* Cu2SrO3 (100) surface [Pmmn], 4.0 Å film: DFT-PBE (remark: doubtful: the gap is so narrow that the bands may be crossed or inverted) theoretical smallest direct gap 0.136 eV